First-principles data

- TiB2 (space group P6/mmm, No. 191), vacancy-assisted Li migration, on Ti's site, paired with a vacancy of Ti: PBEsol on r²SCAN geometries (remark: not checked against measurements; may not be converged with the cell's size) solute-vacancy binding energy (positive if they attract) -0.41 eV
- In_Si defect near the interface between amorphous SiO2 and the amorphous InGaZnO4 beneath it, 0.3 Å into the amorphous SiO2 from interface 2, at a site bonded to 4 O: TASK (remark: one site in one model; shallow levels aren't counted) stable charge across the gap of amorphous InGaZnO4 -1 e
- Cu (space group Fm-3m), ordered alloy with Zn on 1 of 16 Cu sites, neutral Cu15Zn cell of symmetry Im-3m, in tension along [110], other stresses relaxed: DFT (r2SCAN) strain energy (at 1% tensile strain) 0.5 meV/atom, strain energy (at 2.5% tensile strain) 2.9 meV/atom, strain energy (at 5% tensile strain) 9.9 meV/atom, strain energy (at 6.2% tensile strain) 14.2 meV/atom, strain energy (at 7.5% tensile strain) 18.6 meV/atom, strain energy (at 8.1% tensile strain) 20.8 meV/atom
- gaseous SiFBrI, name: bromofluoroiodosilyl radical: binary-encounter-Bethe (BEB) theory on G0W0 levels//ωB97X-D3(BJ) (remark: not checked against measurements) total electron-impact ionization cross section at 10 eV 0.0992 Å², total electron-impact ionization cross section at 12 eV 0.887 Å², total electron-impact ionization cross section at 15 eV 3.04 Å², total electron-impact ionization cross section at 20 eV 6.26 Å², total electron-impact ionization cross section at 30 eV 10.3 Å², total electron-impact ionization cross section at 50 eV 13.0 Å²
- RuHF4 adsorbed on Al/Ru-terminated RuAl(110): rev-vdW-DF2 (remark: this method missed its lab check) formation energy (against Ru(s), HF(g) and H2(g)) -1.10 eV
- reconstructed adsorbate-free β-Si3N4(0001), one impact of a neutral 75 eV Ar atom, incident along the normal, aimed at a point 0.1 Å from the highest Si atom, on a line that passes 0.10 Å from Si 0.6 Å below the top and 1.66 Å from N at the top, slab at 0 K, at the moment of the greatest force on the projectile: RPBE on r²SCAN geometries (remark: not checked against measurements; one trajectory, not a mean) potential energy (relative to the slab at rest and the projectile far away) 38.13 eV
- SiC (space group P63mc, No. 186), recoil event initiated on the carbon sublattice, 4H polytype, on one of the polytype's inequivalent sites, bonded to 4 Si, 192-atom cell at 0 K, kicked along [-1 0.52 0.48 0.73], 45° from pointing at a bonded neighbour, on a line that passes 0.9 Å from the Si atom 4.3 Å ahead, one trajectory after a recoil of 27.1 eV: r²SCAN molecular dynamics distance of the struck atom from its site (at 2.16 fs) 0.44 Å, distance of the struck atom from its site (at 3.24 fs) 0.66 Å, distance of the struck atom from its site (at 4.94 fs) 0.96 Å, distance of the struck atom from its site (at 7.43 fs) 1.37 Å, distance of the struck atom from its site (at 10.85 fs) 1.88 Å, distance of the struck atom from its site (at 16.37 fs) 2.54 Å
- clean Rh(111), reaction NH2* → NH* + H* (ligand's decomposition on a metal; following NH3 → NH2* + H), 0.99 nm² cell: rev-vdW-DF2//r²SCAN+rVV10 (remark: not checked against measurements; its electronic state is in doubt; r2SCAN+rVV10's magnetism here may be an artefact) reaction energy -0.19 eV
- interstitial C near the interface of SiO2 on 4H-SiC(11-20), 0.7 Å into the 4H-SiC from interface 2, bonded to 1 C + 3 Si at charge +2, bonded to 1 C + 3 Si at charge -2: hybrid DFT (HSE06) (remark: one site in one model; shallow levels aren't counted; includes a wider rearrangement of the stack; the defect moves or rebonds away from this site; its depth differs with its charge) stable charge with the Fermi level at the VBM of 4H-SiC 2 e, stable charge with the Fermi level at the CBM of 4H-SiC -2 e
- MgZn3Se4 (space group P-43m, No. 215), interstitial C atom (C_i), an ordered alloy, with the pure elements as reservoirs: r²SCAN with HSE06 band edges (remark: a lower state may be missing; not checked against measurements) formation energy with Fermi level in mid gap 5.32 eV, most stable charge with Fermi level in mid gap 0.00 e
- V_O near the SiO2/Si0.75Ge0.25(001) interface, Si0.75Ge0.25 strained to Si, 5.7 Å into the amorphous SiO2 from interface 1, total charge 0, reaction: Si-Si + a free H atom → Si• + H-Si, or a bridge of H: HISS (remark: one path at one site in one model; may include a change elsewhere in the stack; not checked against measurements) forward barrier 0.05 eV, reverse barrier 2.09 eV, reaction energy (final less initial state) -2.04 eV
- adsorbed H atom on the Al-terminated Al3Ta(110) surface precovered with 8.6 CH3O/nm², 1.4 nm² cell: rev-vdW-DF2 (remark: the layer has a lower arrangement that the search missed) shortest bond from adsorbate H to surface Ta 1.83 Å, shortest bond from adsorbate H to surface Al 2.02 Å
- AlOF in amorphous form, ligand transfer F* + HCOOH → HCOO* + HF, which hands HCOO to a top Al atom (originally bonded to 4 F and 2 O), 1.39 nm² cell: rev-vdW-DF2//r²SCAN+rVV10 (remark: r2SCAN+rVV10 missed its lab check on barriers; a higher saddle may lie on the way; one site of one small amorphous model; other bonds change too; the barrier may be largely the molecule's release from another site; the product has a lower form; the starting site has a lower form) overall barrier (largest rise from any state to a later one, desorption included) 3.16 eV
- silicon nitride wet-etch step in which aqueous H3O⁺ breaks the Si-N bond of the model cluster Si(NHSiH3)(NH2)2-NH2 by acid hydrolysis, 3 further explicit waters, etchant at 1 mol/L, associative path: r²SCAN-D4/SMD//B3LYP-D4 (remark: this method missed its lab check; ωB97M-V's Si-N barriers are far below those from measured etch rates) Gibbs energy barrier at 25 °C (largest rise from the reactants or any minimum reached first, even off the path) 28.9 kJ/mol
- amorphous 1:2:1 indium-gallium-zinc oxide, O atom (bonded to 1 In and 2 Ga; 3.39 Å from the defect) at interstitial H (charge -1; as H on metal; nearest metals In at 1.7 Å, Ga at 2.5 Å, Ga at 3.1 Å, Ga at 3.1 Å and In at 3.2 Å): LAK on r²SCAN geometries (remark: such values missed their lab check; a learned potential made the glass; usually not the lowest form at this charge) quadrupole coupling C_Q of ¹⁷O 5.28 MHz
- reaction 2/3 ScSi(s) + SiH2Cl2(g) → 2/3 ScCl3(s) + 5/3 Si(s) + H2(g): RPBE//rev-vdW-DF2 (remark: not checked against measurements) electronic reaction energy -1.20 eV, reaction free energy with each gas at 1 bar (200 °C) -0.94 eV, reaction free energy with each gas at 1 bar (300 °C) -0.89 eV, reaction free energy with each gas at 1 bar (400 °C) -0.84 eV